Calculated properties

Bi$_{2}$CdCa$_{2}$(010) slab (Cmc2$_{1}$, No. 36), film 17.5 angstroms in thickness | hybrid DFT (HSE06) | theoretical bandgap: 0.6 eV
PdSiGe$_{2}$P$_{2}$ (P1, No. 1) | hybrid DFT (HSE06) | formation enthalpy: -0.3 eV atom⁻¹
Mo$_{2}$WSe$_{3}$Te$_{3}$ (Cm, No. 8) | HSE06+D3 | theoretical lowest direct band-gap energy E$_{dir}$: 1.822 eV
CuNiV$_{2}$ (P4/mmm, No. 123) | DFT-PBEsol | bulk modulus: 206 GPa
Zn$_{3}$FeY$_{4}$ (P4/mmm, No. 123), neutral antisite Zn on the Y sublattice (Zn$_{Y}$) (8-fold site), 32-atom supercell, referenced to the pure elements | DFT-PBEsol | defect formation energy: 0.7 eV
NpAsTe(100) slab (P4/nmm, No. 129), film 4.1 angstroms in thickness | DFT-PBEsol | surface energy γ: 0.8 J/m2
Ni$_{3}$Ti$_{7}$(10$\bar{1}$0) slab (P6$_{3}$mc, No. 186), film 13.5 angstroms in thickness | HSEsol | workfunction: 3.3 eV
VMo$_{2}$WTe$_{8}$ (Pmm2, No. 25) | r2SCAN+rVV10 | electronic DOS in a window of about ±0.4 eV centered on the Fermi energy: 0.322 states/eV per atom | DOS spin polarization near E$_{F}$: -16.80 % | maximum atom-resolved spin moment: 1.237 μ_B
Sn$_{5}$Ca$_{3}$GeP$_{6}$ (Cm, No. 8) | PET-OMat-S (machine-learned potential) (remark: doubtful: it includes the strain energy of another functional's geometry) | formation energy referenced to the R$\bar{3}$m phases of CaGe$_{2}$P$_{2}$ and CaSn$_{2}$P$_{2}$: 5.444 meV/atom
Ti4Co3Pd (R-3m), neutral Co-on-Pd antisite, 32-atom cell | TM | electronic DOS in a window of about ±0.4 eV centered on the Fermi energy: 0.985 states/eV per atom | DOS spin polarization near E$_{F}$: 28.48 % | M$_{tot}$ per cell: 11.87 μ_B | maximum atom-resolved spin moment: 1.262 μ_B
In$_{2}$BiSbTe$_{6}$, neutral vacant Te site (Va$_{Te}$) (site 5 of 6) in a sheet, 20-atom supercell, referenced to the pure elements | PET-OMat-S (machine-learned potential) | defect formation energy: 1.0 eV
SnHfCd$_{2}$O$_{6}$ (R3, No. 146), substitutional Bi on the Sn site (Bi$_{Sn}$), site fraction 1/4 | optPBE-vdW (remark: doubtful) | M$_{tot}$ per cell: 0.408 μ_B | maximum atom-resolved spin moment: 0.078 μ_B